Within DFT-PBEsol, a neutral Ge vacancy (site 3 of 3) in Ge5Se6 [C2/m] (33-atom cell) is found to have a mean outward shift of the defect site's first shell of neighbours of 0.032 Å and a largest shift of a host atom of 0.137 Å.

the (010) PbK₂SSe surface [P2₁/m] (thickness t = 4.3 Å) was studied in DFT-HSE06, where its surface energy equals 0.15 J/m2.

The (10-11) surface of BaCaBiBr [R-3m] (9.0 Å film) was studied in optB88-vdW, where its electron affinity equals 2.46 eV.

Within r2SCAN+rVV10, the (010) Sc₅MgN₆ surface [C2/m] (thickness t = 14.2 Å) is found to have a calculated band gap of 0.00 eV.

Within DFT-r2SCAN, the neutral Coᵢ defect in Co₉B₂Ge₄ [I4̄2m] (30 atoms per supercell) is found to have a density of states within about 0.4 eV of the Fermi level of 0.525 states/eV per atom, a spin polarisation near the Fermi level of -37.29 %, a net spin moment of the cell of 16.72 μB and a largest spin moment on one atom of 1.168 μB.

Nb₂TiHfSc₄Ge₄ [I4̄2m] was studied in MACE-MPA-0 (machine-learned potential), where its volume equals 19.1 Å³/atom.

A (001)-oriented film of Al₄Ag₂La₃ (thickness ≈ 8 Å, indices referred to the ordered cell, Zn substituted for the outermost Al) was studied in DFT-PBEsol, where its mean distance to the nearest neighbour equals 2.827 Å, its height between the outermost atoms equals 5.456 Å and its distance from a replaced site to the nearest atom of the rest of the film equals 2.706 Å.

the (010) Ga₂AsSb surface [Pmn2₁] (thickness t = 16.7 Å) was studied in SevenNet-l3i5+D3(BJ) (machine-learned potential), where its surface energy equals 0.64 J/m2.